Calculated properties

Within r2SCAN, MnBPO (space group Pmc2₁) is found to have a quadrupole coupling size (B) of 0.369 MHz, a highest NQR line (B) of 0.187 MHz, a field gradient Vzz (P) of -3.37 ×10²¹ V/m², a field gradient's asymmetry (P) of 0.78, a field gradient Vzz (O) of 9.10 ×10²¹ V/m² and a field gradient's asymmetry (O) of 0.91.
Within r2SCAN, Cu₂SiSe₃ (space group Cmc2₁) is found to have a shear modulus of 31.7 GPa, a Young's modulus of 82.8 GPa, a Poisson ratio of 0.31, a density of 5.24 g/cm³, a hydrostatic bulk modulus of 71.6 GPa and a universal anisotropy index of 0.27. In experiments on Cu2SiSe3 (β, monoclinic, Cc), the density is 5.15 g/cm³.